α-cristobalite SiO2(101) with 4.9 single silanols per nm², etch step (*O)2GeF2 + HCl(g) → (*O)GeClF2 + *OH (HCl breaking the Ge-O back bond; once the site has reacted with 1 HF; Ge in place of the reacting Si atom), 1.63 nm² cell | RPBE//r2SCAN+rVV10 (remark: not checked against measurements) | E_ads = E(surface + reactant) − E(surface) − E(reactant): -0.08 eV | product energy relative to the separated reactants: -0.39 eV
Si(100)-(2×1):Cl with one Cl on each dimer atom, etch step (*Si)2GeCl2 + HCl(g) → (*Si)GeCl3 + *SiH (HCl breaking the Ge-Si back bond; once the site has reacted with 1 Cl2; Ge in place of the reacting Si atom), surface area of 1.18 nm² per cell | HSE06-D3(BJ)//r2SCAN+rVV10 with a CCSD(T) cluster correction (remark: not checked against measurements; includes the strain of a crowded layer) | E_ads of the reactant prior to reaction (more negative = stronger binding): -0.23 eV | reaction energy relative to the separated reactants: -0.66 eV
amorphous Al2O3 with 7.2 F per nm², ligand transfer F* + AlH(CH3)2 → H* + AlF(CH3)2, which hands H to a top Al atom (originally bonded to 2 O and 2 F), 1.11 nm² cell | RPBE//r2SCAN+rVV10 (remark: not checked against measurements; one patch of a glass that a learned potential made; the surface is metastable, as it has a lower form) | E_ads of the reactant prior to reaction (more negative = stronger binding): -0.68 eV | energy of the separated products relative to the separated reactants: -0.20 eV
clean 2×1-reconstructed Si(001) surface with one Ge atom at the nearest like surface site to which the reaction site is not bonded, reaction GeH4(g) → GeH3* + H* (dissociative adsorption) at the two atoms of one dimer (bare Si and bare Si), A = 2.36 nm² per surface cell | r2SCAN+rVV10 (remark: not checked against measurements) | adsorption energy before reaction, E(adsorbed) − E(separated): -0.53 eV | reaction energy from separated reactants to product: -2.38 eV